formula, space group, system, functional, unit-cell edge length a [Å], lattice parameter c [Å], ρ_calc [g/cc], avg. NN distance rNN [Å], d_min(C–first shell) [Å], longest center-to-vertex distance in the C coordination polyhedron [Å]
SnSi5C6, P3m1, under an applied pressure of 15 GPa, PBEsol, 3.090, 15.26, 4.359, 1.861, 1.806, 2.012